Simulation summary

Formula, Symmetry, System, Theory, Remark, Result
copper dialuminide, "I4/mcm, No. 140", Ru_Al defect, PBEsol, not checked against measurements, "formation energy relative to the most stable Ru site in the extreme Cu-rich limit, where a native defect has zero formation energy 0.46 eV; formation energy relative to the most stable Ru site in the extreme Al-rich limit, where a native defect has zero formation energy 1.79 eV; relative formation energy of Ru (most stable site = 0) at chemical potentials midway between the two limits 1.12 eV"
AlCu, "C2/m, No. 12", "Ru_Al defect, 2d Wyckoff site of Al, cell setting with β = 125°", r2SCAN, not checked against measurements, "formation energy relative to the most stable Ru site in the extreme Cu-rich limit, where a native defect has zero formation energy 1.38 eV; formation energy relative to the most stable Ru site in the extreme Al-rich limit, where a native defect has zero formation energy 2.28 eV; relative formation energy of Ru (most stable site = 0) at chemical potentials midway between the two limits 1.83 eV"
niobium trialuminide, "I4/mmm, No. 139", "Ru_Nb defect, tetragonal D0_22-ordered, space group I4/mmm (No. 139)", RPBE, not checked against measurements, "formation energy relative to the most stable Ru site in the extreme Al-rich limit, where a native defect has zero formation energy 0.00 eV; formation energy relative to the most stable Ru site in the extreme Nb-rich limit, where a native defect has zero formation energy 0.77 eV; relative formation energy of Ru (most stable site = 0) at chemical potentials midway between the two limits 0.00 eV"
Ni2Al3, P-3m1, interstitial Ru, RPBE, not checked against measurements, "formation energy relative to the most stable Ru site in the extreme Ni-rich limit, where a native defect has zero formation energy 0.00 eV; formation energy relative to the most stable Ru site in the extreme Al-rich limit, where a native defect has zero formation energy 0.24 eV; relative formation energy of Ru (most stable site = 0) at chemical potentials midway between the two limits 0.00 eV"
NiAl, Pm-3m, Ru on Ni's site, PBEsol, not checked against measurements, "formation energy relative to the most stable Ru site in the extreme Ni-rich limit, where a native defect has zero formation energy 0.00 eV; formation energy relative to the most stable Ru site in the extreme Al-rich limit, where a native defect has zero formation energy 0.00 eV; relative formation energy of Ru (most stable site = 0) at chemical potentials midway between the two limits 0.00 eV"